DFT results

## Ta (Im-3m), randomly placed Zn atoms on Ta sites, 3.0 per 100 lattice sites
DFT (PBEsol) results
root-mean-square displacement of the atoms from their lattice sites: 0.02 Å
largest principal strain against the perfect crystal at equal volume (in any cell, uncertain by up to 2 points): 0.2 %

## 3C-silicon carbide (F-43m), B–H defect pair (B(C)–H(i)), 3C polytype, charge 0, C2v symmetry, local vibrational mode: the highest of 3, mainly a stretch of B-H
r2SCAN meta-GGA results
share of the mode's kinetic energy (on the defect's H): 0.92
share of the mode's kinetic energy (on the defect's B): 0.08
angle of the motion from a ⟨100⟩ direction (for the defect's H): 0 degrees